DFT results

SrCa2Ga (space group P4/mmm), (110) surface, 7.9 Å film; PET-OMat-S (machine-learned potential); surface energy σ 0.4 J/m^2